Calculated properties

[DFT (PBE)] cesium cobalt bromide CsCoBr3 (space group No. 194): magnetic moment = 0.00 μB/atom
[DFT (r2SCAN)] lithium chromium telluride LiCrTe2 (space group No. 164): magnetic moment = 0.00 μB/atom